| compound | space group | system | theory | valence angle ∠(Si–F–V) [deg] |
|---|---|---|---|---|
| 4H-SiC | P63mc | F on C's site next to vanadium (V, which isn't a vacancy) on Si's site, 4H polytype, charge -1, Cs symmetry, atom: the defect's F, with 1 Si and 1 V as neighbours | r²SCAN | 140 |